MACE-MPA-0 (machine-learned potential) predicts that Bi₂InS₄I (space group C2/m, no. 12) has a G_VRH of 15.94 GPa, an E_Hill of 39.97 GPa, a Poisson's ratio (Hill) of 0.254, a longitudinal sound speed in the polycrystalline material of 2.885 km s⁻¹, a S-wave velocity of the polycrystalline material of 1.658 km s⁻¹ and a Debye characteristic temperature from elastic data of 180.1 K.
PBEsol predicts that a neutral Nb vacancy (4-fold site) in Nb4SiC2 (space group Cmcm) (42-atom cell) has a D(E) averaged from about 0.4 eV below to about 0.4 eV above E_F of 0.396 states/eV per atom.